crystal  case  functional  remark  result
InGaZnO4 (amorphous)  O atom (of a hydroxyl; neighbours Ga at 2.11 Å (which has 5 O), Zn at 2.11 Å (6 O), In at 2.19 Å (5 O); H at 0.969 Å; 0.97 Å from the defect) at interstitial H (charge +1; as a hydroxyl; nearest metals Ga at 2.6 Å, In at 2.6 Å, Zn at 2.6 Å, Zn at 2.9 Å and Ga at 3.2 Å)  r2SCAN  not checked against measurements; a learned potential made the glass; includes a lasting rearrangement of the glass; without the cell's charged background, about 0.2 eV higher per unit of positive charge; with the core hole its sign may differ  O 1s binding energy shift in the initial-state approximation, relative to the O mean in the pristine film 0.80 eV; defect-induced initial-state shift in the O 1s binding energy of the same atom 0.43 eV
amorphous InGaZnO_x (In/Ga/Zn molar ratio 1/3/2)  O atom (bonded to 1 In, 1 Ga and 2 Zn; to 1 In, 1 Ga and 1 Zn without the defect; 2.80 Å from the defect) at interstitial H (charge -1; as H on metal; nearest metals Zn at 1.6 Å, Ga at 1.8 Å, Zn at 2.8 Å, Zn at 2.9 Å and Ga at 2.9 Å)  r2SCAN  not checked against measurements; a learned potential made the glass; usually not the lowest form at this charge; without the cell's charged background, about 0.2 eV higher per unit of positive charge; with the core hole its sign may differ  O 1s binding energy shift in the initial-state approximation, relative to the O mean in the pristine film -0.06 eV; defect-induced initial-state shift in the O 1s binding energy of the same atom 0.06 eV
amorphous InGaZnO_x (In/Ga/Zn molar ratio 2/2/1)  O atom (neighbours Ga at 1.95 Å (which has 5 O), Zn at 2.09 Å (5 O), In at 2.11 Å (5 O), In at 2.15 Å (6 O)), quenched sample no. 6, free of defects  r2SCAN  not checked against measurements; a learned potential made the glass  O 1s binding energy shift in the initial-state approximation, relative to the O mean in the pristine film -0.11 eV
amorphous In-Ga-Zn oxide (In:Ga:Zn = 5:1:3)  O atom (neighbours Ga at 1.81 Å (which has 4 O), Zn at 1.93 Å (4 O), In at 2.08 Å (5 O); 2.86 Å from the defect) at an O vacancy holding one H (charge +1; as H on metal; the missing O was bonded to 2 In, 1 Ga and 1 Zn; nearest metals Ga at 2.0 Å, In at 2.3 Å, In at 2.5 Å, Zn at 2.5 Å and In at 3.4 Å)  r2SCAN  not checked against measurements; a learned potential made the glass; without the cell's charged background, about 0.2 eV higher per unit of positive charge; with the core hole its sign may differ  O 1s binding energy shift in the initial-state approximation, relative to the O mean in the pristine film 0.22 eV; defect-induced initial-state shift in the O 1s binding energy of the same atom -0.41 eV
amorphous In-Ga-Zn oxide (In:Ga:Zn = 1:3:6)  O atom (bonded to 1 Ga and 3 Zn; 2.97 Å from the defect) at an O vacancy holding one H (charge +1; as H on metal; the missing O was bonded to 1 Ga and 3 Zn; nearest metals Zn at 1.8 Å, Zn at 1.9 Å, Zn at 2.3 Å, Ga at 2.8 Å and Zn at 3.3 Å)  r2SCAN  not checked against measurements; a learned potential made the glass; without the cell's charged background, about 0.2 eV higher per unit of positive charge; with the core hole its sign may differ  O 1s binding energy shift in the initial-state approximation, relative to the O mean in the pristine film 0.41 eV; defect-induced initial-state shift in the O 1s binding energy of the same atom 0.22 eV
amorphous In2O3  O atom (bonded to 4 In; 2.77 Å from the defect) at interstitial H (charge +1; as a hydroxyl; nearest metals In at 2.6 Å, In at 2.7 Å, In at 2.8 Å, In at 2.9 Å and In at 3.1 Å)  r2SCAN  not checked against measurements; a learned potential made the glass; without the cell's charged background, about 0.2 eV higher per unit of positive charge; with the core hole its sign may differ  O 1s binding energy shift in the initial-state approximation, relative to the O mean in the pristine film 0.55 eV; defect-induced initial-state shift in the O 1s binding energy of the same atom 0.08 eV
amorphous InGaZnO_x (In/Ga/Zn molar ratio 1/1/2)  O atom (bonded to 1 Ga and 3 Zn; 2.60 Å from the defect) at interstitial H (charge -1; as H on metal; nearest metals Ga at 1.6 Å, Zn at 1.9 Å, Zn at 2.3 Å, In at 3.0 Å and Zn at 3.2 Å)  r2SCAN  not checked against measurements; a learned potential made the glass; usually not the lowest form at this charge; includes a lasting rearrangement of the glass; without the cell's charged background, about 0.2 eV higher per unit of positive charge; with the core hole its sign may differ  O 1s binding energy shift in the initial-state approximation, relative to the O mean in the pristine film 0.71 eV; defect-induced initial-state shift in the O 1s binding energy of the same atom -0.08 eV
amorphous In-Ga-Zn oxide (In:Ga:Zn = 2:1:2)  O atom (bonded to 2 In and 1 Ga; to 2 In, 1 Ga and 1 Zn without the defect; 2.99 Å from the defect) at an O vacancy (charge +2; the missing O was bonded to 3 In; nearest metals In at 2.5 Å, In at 2.5 Å, In at 2.5 Å, In at 3.3 Å and Zn at 3.4 Å)  r2SCAN  not checked against measurements; a learned potential made the glass; includes a lasting rearrangement of the glass; without the cell's charged background, about 0.2 eV higher per unit of positive charge; with the core hole its sign may differ  O 1s binding energy shift in the initial-state approximation, relative to the O mean in the pristine film 0.38 eV; defect-induced initial-state shift in the O 1s binding energy of the same atom 0.00 eV
amorphous In-Ga-Zn oxide (In:Ga:Zn = 2:1:3)  O atom (neighbours Zn at 2.02 Å (which has 4 O), Zn at 2.04 Å (4 O), In at 2.12 Å (5 O), Zn at 2.21 Å (5 O); 2.69 Å from the defect) at an O vacancy (charge +2; the missing O was bonded to 2 In and 1 Zn; nearest metals Zn at 2.1 Å, In at 2.2 Å, In at 2.3 Å, In at 3.3 Å and Zn at 3.5 Å)  r2SCAN  not checked against measurements; a learned potential made the glass; without the cell's charged background, about 0.2 eV higher per unit of positive charge; with the core hole its sign may differ  O 1s binding energy shift in the initial-state approximation, relative to the O mean in the pristine film 0.33 eV; defect-induced initial-state shift in the O 1s binding energy of the same atom 0.57 eV
amorphous In-Ga-Zn oxide (In:Ga:Zn = 2:1:1)  O atom (bonded to 1 Ga and 2 Zn; 3.24 Å from the defect) at an O vacancy holding one H (charge +1; as H on metal; the missing O was bonded to 1 In, 1 Ga and 1 Zn; nearest metals Ga at 1.8 Å, In at 2.3 Å, Zn at 2.6 Å, Ga at 3.3 Å and Zn at 3.5 Å)  r2SCAN  not checked against measurements; a learned potential made the glass; without the cell's charged background, about 0.2 eV higher per unit of positive charge; with the core hole its sign may differ  O 1s binding energy shift in the initial-state approximation, relative to the O mean in the pristine film -0.11 eV; defect-induced initial-state shift in the O 1s binding energy of the same atom 0.22 eV
amorphous In-Zn oxide (In:Zn = 5:1)  O atom (bonded to 3 In and 1 Zn; 2.85 Å from the defect) at an O vacancy holding two H (charge 0; as two H on metals; the missing O was bonded to 4 In and 1 Zn; nearest metals Zn at 1.7 Å, In at 2.4 Å, In at 2.6 Å, In at 2.7 Å and In at 2.7 Å)  r2SCAN  not checked against measurements; a learned potential made the glass; with the core hole its sign may differ  O 1s binding energy shift in the initial-state approximation, relative to the O mean in the pristine film 0.28 eV; defect-induced initial-state shift in the O 1s binding energy of the same atom -0.07 eV
amorphous indium zinc oxide with an atomic In:Zn ratio of 1:3  O atom (bonded to 4 Zn; 3.13 Å from the defect) at interstitial H (charge -1; as H on metal; nearest metals Zn at 1.7 Å, Zn at 1.8 Å, In at 2.7 Å, Zn at 2.7 Å and Zn at 2.9 Å)  r2SCAN  not checked against measurements; a learned potential made the glass; usually not the lowest form at this charge; without the cell's charged background, about 0.2 eV higher per unit of positive charge; with the core hole its sign may differ  O 1s binding energy shift in the initial-state approximation, relative to the O mean in the pristine film 0.02 eV; defect-induced initial-state shift in the O 1s binding energy of the same atom 0.34 eV